Computed values

compound  space group  case  method  average nearest-neighbor distance [Å]  height difference between the highest and lowest nuclei in the film [Å]  minimum atomic pair distance r_min [Å]
Sc2Pd2Sn  P4/mbm  (100) surface, 11.2 Å film  r²SCAN  2.749  9.505  2.641